DFT results

crystal & case & theory & theoretical Eg [eV] & lab value \\
\hline
cubic perovskite LaAlO3 & +1% biaxial strain parallel to (001) & HSE06@PBE & 4.92 & unstrained LaAlO3 (amorphous): band gap 5.6 eV \\